Simulation summary

r2SCAN gives W_Zn-doped MgZnO₂ (Pmc21) at 6.25% site fraction, 1.3×10²¹ W/cm³ (ordered alloy, periodic array of neutral dopants, at the undoped r2SCAN lattice, site symmetry 1) (remark: not checked against measurements; another form is close in energy, and other methods may prefer it) an average linear lattice expansion if the cell were free to relax of 0.306 %, a fractional change in lattice parameter a upon cell relaxation of -0.056 %, an εb, dopant-induced strain along b with the cell relaxed of 0.891 %, a lattice strain parallel to c on releasing the cell constraint of 0.082 %, a linear lattice strain per unit dopant concentration of 2.31 Å^3 and a calculated Eg(strained) − Eg(unstrained) for the dopant-induced lattice strain alone of -0.036 eV.
RPBE on r²SCAN geometries predicts that Nb migration by the vacancy mechanism in ZrB2 (P6/mmm) (on Zr's site, paired with a vacancy of Zr) (remark: not checked against measurements; activation energies built on it missed their lab check) has an activation energy for migration within the (001) plane of 6.51 eV, an upper bound on the migration barrier for three-dimensional diffusion of 8.00 eV and a peak energy of the highest impurity–vacancy exchange step, measured from the most strongly bound impurity–vacancy pair of 6.51 eV.
PBEsol predicts that the band of the antisymmetric deformation of CH3 bonded to N (12 modes per cell) at the reacting site after the step Ge-O-H* + Hf(NMe2)4 → Ge-O-Hf(NMe2)3* + HNMe2 (earlier: GeCl4 binds at O-H and loses Cl as HCl, then H2O replaces the grafted group's Cl with OH, releasing HCl (three times)) on α-cristobalite SiO₂(101) surface with 4.9 single silanol groups per nm² (1.6 nm² cell) (remark: not checked against measurements; the product may have lower forms; rough, from few k-points) has an infrared band strength per cell, summed over the two in-plane axes of 67 km/mol.
optB88-vdW//rev-vdW-DF2 gives the reaction Ru(cod)(CO)3* + O* → Ru(cod)(CO)2* + CO2* on Ru(0001) precovered with 7.5 O per nm² (1.59 nm² cell, cod: 1,5-cyclooctadiene) (remark: the same calculation in rev-vdW-DF2 missed its lab check on clean surfaces' barriers; a ligand is bound by another atom than usual; the barrier may be too low, as DFT didn't follow the whole path; DFT didn't follow the whole path) a transition-state energy relative to the separately adsorbed reactants of 1.82 eV.
r²SCAN ΔSCF predicts that a substitutional Ge atom paired with a substitutional Al atom in C (Fd-3m) (charge +1, atom: C with 3 C at 1.51 to 1.53 Å and 1 Ge at 1.82 Å, 1.8 Å from the defect) (remark: such values missed their lab check; one k-point can split like atoms by about 0.3 eV) has a C 1s core-level shift (CLS) referenced to the ideal bulk crystal of -0.56 eV, an initial-state contribution to the C 1s core-level shift relative to the perfect crystal of -0.40 eV and a final-state relaxation contribution to the C 1s BE shift from the perfect-lattice value of -0.16 eV.
ωB97M-V//ωB97X-D3(BJ) gives the reactant complex of the gas-phase abstraction Ru(CH2CHCHCH2)(PhEt) + NH2 → Ru(cyclo[C(CH2CH2)CHCHCHCHCH])(CH2CHCHCH2) + NH3 (doublet; PhEt: ethylbenzene) (remark: not checked against measurements) an enthalpy relative to the separated reactants at 298 K of -18.4 kJ mol⁻¹.
RPBE//rev-vdW-DF2 predicts that CH₃CHNCH₃ on η2-CuAl(001) with mixed Al/Cu termination (cell axes ordered b < c < a) (remark: the same calculation in rev-vdW-DF2 missed its lab check on binding energies) has a ΔG_ads (harmonic approximation, 200 °C, 10 Pa) of 0.63 eV, a ΔG_ads (harmonic approximation, 300 °C, 10 Pa) of 0.91 eV and a ΔG_ads (harmonic approximation, 400 °C, 10 Pa) of 1.20 eV.
HSE06 predicts that an added S atom (bonded to 3 O at 1.50 to 1.60 Å; 0.3 Å into the amorphous InGa3Zn2O8 from the interface) at an O vacancy with added S (charge +6; 0.3 Å into the amorphous InGa3Zn2O8 from the interface) in a stack of amorphous Al₂O₃ on an amorphous InGa₃Zn₂O₈ substrate (remark: one small model of the interface; includes a wider rearrangement of the stack; an unsure alignment; atoms move off their sites; the passivant doesn't stay bonded at the defect) has a net charge on S from ground-state IAO population analysis of 1.70 e.
DD-PBE0 on HSE06 geometries gives a substitutional N atom paired with a substitutional C atom in α-Ge (at the measured lattice, charge 0, spin 1/2, about C3v symmetry, nucleus: Ge with 4 Ge at 2.44 to 2.50 Å, 3.88 Å from the atom with the most spin, mean of 6 alike) (remark: the isotropic part lacks core polarization) an isotropic ⁷³Ge hyperfine constant of -3.22 MHz and a ⁷³Ge axial hyperfine parameter b (defined by A∥ = a + 2b) of -0.49 MHz.
RPBE//rev-vdW-DF2 predicts that the transfer of one hydrogen atom from CoH(PF₃)₄* to the surface, leaving Co(PF₃)₄*, on Co/Si-terminated CoSi(100) at an initial coverage of 20.5 Co* per nm² (1.56 nm² cell) (remark: it binds differently on the clean surface; the clean surface's value is doubtful) has a ΔEa,app (covered − clean), with gas-phase reference states of 0.28 eV.
LAK + Boltzmann transport gives fluorite PtAl2(110) with 16.2 O atoms per nm², deposited at random and annealed (mean of 2 samples, 148 Å² surface cell) (remark: the same calculation in r2SCAN missed its lab check on pure metals) a diffuse scattering fraction 1 - p (0 for specular scattering) of 0.856, a one surface's contribution to (ρ − ρ0)d in a thick film, averaged over all current directions of 12.46 μΩ cm nm, a resistivity size-effect coefficient per surface, Δρ × t, thick-film limit, transport along [1-10] of 11.96 μΩ cm nm and a resistivity size-effect coefficient per surface, Δρ × t, thick-film limit, transport along [001] of 12.97 μΩ cm nm.
BEEF-vdW on rev-vdW-DF2 geometries gives an ordered monolayer of the phosphonic acid C8H19O3P (R-PO(OH)2 → RPO3H* + ½ H2, R = octyl) on bare WC(0001), ending in W (remark: this kind of calculation missed its lab check) an optimal packing density among 3.42, 3.9 and 4.55 (lowest energy per molecule) of 4.55 molecules/nm².
HSE06 on r²SCAN geometries gives a Zn atom (bonded to 4 O and 1 H; to 5 O without the defect; 1.99 Å from the defect) at an O vacancy holding two H (charge +2; as one H on metal and a hydroxyl; the missing O was bonded to 1 In and 3 Zn; nearest metals Zn at 1.7 Å, In at 1.9 Å, Zn at 2.2 Å, Zn at 2.7 Å and In at 3.3 Å) in non-crystalline In-Zn oxide of metal composition In:Zn = 1:2 (remark: such values missed their lab check; a learned potential made the glass) a C_Q(⁶⁷Zn) of -12.1 MHz.
HSE06 gives an O vacancy near the interface of amorphous Al2O3 on β-Ga2O3(-201) (1.1 Å into the amorphous Al2O3 from interface 1, at a site bonded to 3 Al, Fermi level at the VBM of β-Ga2O3, against O2 molecules) (remark: one site in one model; not converged with the cell's size; a lower structure may be missing; not checked against measurements) a ΔEf, charge state +2 of -0.59 eV.
rev-vdW-DF2 predicts that adsorbed CH₃NC(CH₃)NCH₂ on Cu(111) (remark: this method missed its lab check on binding energies) has a ΔG_ads (harmonic approximation, 200 °C, 10 Pa) of -0.12 eV, a ΔG_ads (harmonic approximation, 300 °C, 10 Pa) of 0.17 eV and a ΔG_ads (harmonic approximation, 400 °C, 10 Pa) of 0.46 eV.
rev-vdW-DF2 predicts that loss of one Cl from adsorbed SiCl₃OC(CH₃)(CHC(CH₃)(O)) to adsorbed SiCl₂OC(CH₃)(CHC(CH₃)(O)) plus adsorbed Cl on Ni/Si-terminated NiSi(010) in the b < a < c setting (remark: this method missed its lab check; a lower, chelated state may have been missed) has an activation energy (Ea) relative to the adsorbed reactant state of 0.65 eV.